## Hf5TiRh8In2 (space group P2/m), +2.4% biaxial strain in the (100) plane, other dimensions held
r2SCAN results
nearest-neighbor distance averaged over all atoms: 2.689 angstrom
shortest bond length from In to its first coordination sphere: 2.797 angstrom
largest In–ligand distance in the first coordination shell: 3.363 angstrom

## Ni2PtIrW2 (space group P4mm, No. 99), in the W2CoPtNi2 lattice
r2SCAN results
nearest-neighbor distance averaged over all atoms: 2.606 angstrom
average of the 12 shortest interatomic distances from the Ir site: 2.709 angstrom

## LiO2Br (space group P42/ncm, No. 138), +2.4% (001) biaxial strain, out-of-plane dimension fixed
HSE06+D3 results
nearest-neighbor distance averaged over all atoms: 1.797 angstrom
shortest bond length from Li to its first coordination sphere: 2.000 angstrom
largest Li–ligand distance in the first coordination shell: 2.000 angstrom

## ZnTa3 (space group Pm-3n, No. 223), in the Ta3Au lattice
PBEsol results
nearest-neighbor distance averaged over all atoms: 2.665 angstrom
average of the 12 shortest interatomic distances from the Zn site: 2.894 angstrom

## AlGaPt2Zr2 (space group P-6m2, No. 187), sheared by +4.5% between the [1-100] and [0001] axes
r2SCAN results
nearest-neighbor distance averaged over all atoms: 2.693 angstrom
shortest bond length from Zr to its first coordination sphere: 2.916 angstrom
largest Zr–ligand distance in the first coordination shell: 3.044 angstrom

## Ti4GeC2P (space group P-6m2, No. 187), uniaxial strain ∥ [11-20]: +1%, transverse dimensions constant
r2SCAN results
nearest-neighbor distance averaged over all atoms: 2.265 angstrom
shortest bond length from Ge to its first coordination sphere: 2.750 angstrom
largest Ge–ligand distance in the first coordination shell: 2.753 angstrom

## AuAgRb2Cs2P2 (space group C2, No. 5), sheared by +1.2% between the [010] and [100] axes
HSE06 results
nearest-neighbor distance averaged over all atoms: 3.001 angstrom
shortest bond length from P to its first coordination sphere: 2.406 angstrom
largest P–ligand distance in the first coordination shell: 2.452 angstrom

## roquesite (InCuS2), uniaxial strain ∥ [100]: +3%, transverse dimensions constant
PBEsol results
nearest-neighbor distance averaged over all atoms: 2.358 angstrom
shortest bond length from Cu to its first coordination sphere: 2.308 angstrom
largest Cu–ligand distance in the first coordination shell: 2.310 angstrom